Simulation summary

CoFeNa2F6 (space group C2/m, monoclinic), neutral F vacancy defect (next to 1 Co, 1 Fe and 2 Na), 30-atom simulation cell, with respect to the elemental phases / LDA / formation energy: 5.2 eV
Ta3ZrHf2N6 (space group P3m1, trigonal), neutral antisite Hf on the Ta sublattice (site 1 of 3), 48-atom simulation cell, with respect to the elemental phases / PBEsol / formation energy: -1.1 eV